Computed values

Within RPBE//r2SCAN+rVV10, the reaction C2H3O2* + H2 → AcOH + H* at a full inhibitor layer of acetic acid (bound by AcOH → C2H3O2* + ½ H2; 5.6 per nm²) on bare TiN(100) slab (supercell area of 1.78 nm²) (remark: r2SCAN+rVV10 missed its lab check on layers' densities and losses) is found to have a reaction energy before product desorption, relative to the separated reactants of 1.29 eV, an overall energy change of reaction from isolated reactants to isolated products of 1.86 eV and a ΔE_des (gaseous product) of 0.57 eV.

Within optB88-vdW//r2SCAN+rVV10, the reaction O-[C6H11]* + MoO2Cl2 → O-MoOCl2(O[C6H11])* at a full inhibitor layer of 3-hexyne (bound by hexyne + H* → C6H11*; 2.8 per nm²) on wurtzite-structure (B4) CoO(0001) with 5.7 bridging OH per nm², standing in for the native oxide of cobalt (supercell area of 1.40 nm²) (remark: not checked against measurements; this method nearly closes the oxide's gap) is found to have a reaction energy before product desorption, relative to the separated reactants of -0.37 eV.